Crystal	Symmetry	System	Method	Remark	Isotropic hyperfine interaction with the ²⁹Si nucleus [MHz]	²⁹Si anisotropic hyperfine parameter b (with A∥ = a + 2b) [MHz]
elemental silicon-I	-	Nb(Si), charge 0, spin 1/2, about D2d symmetry, nucleus: Si with 4 Si at 2.34 to 2.36 Å, 3.88 Å from the atom with the most spin, mean of 8 alike	PBEsol on HSE06 geometries	the isotropic part lacks core polarization	-34.8	-1.06
α-quartz silicon(IV) oxide	-	Fᵢ–N(O) complex, charge +1, spin 1/2, about C1 symmetry, nucleus: Si with 3 O at 1.58 to 1.59 Å and 1 N at 1.85 Å, 1.85 Å from the atom with the most spin	DD-PBE0 on HSE06 geometries	the isotropic part lacks core polarization	25.5	0.37
beta-trisilicon tetranitride	P6₃/m, no. 176	Al(Si), charge 0, spin 1/2, about Cs symmetry, nucleus: Si with 4 N at 1.69 to 1.76 Å, 3.45 Å from the atom with the most spin, mean of 2 alike	DD-PBE0 on HSE06 geometries	the isotropic part lacks core polarization	4.72	-0.41
4H-carborundum	-	Ni(Si), 4H polytype, charge -2, spin 1, on the hexagonal site of Si, about C3v symmetry, nucleus: Si with 4 C at 1.82 to 1.91 Å, 3.1 Å from the atom with the most spin, mean of 3 alike	HSE06	the isotropic part lacks core polarization	3.42	-0.70